AgAu (space group P4/mmm) by WC (remark: doubtful: it includes the strain energy of another functional's geometry) → ΔH_mix from the Fm-3m end members Au and Ag -63.11 meV per atom